Simulation summary

Formula, Method, Bulk modulus B [GPa]
neodymium orthoferrite perovskite, r2SCAN+U+rVV10, 189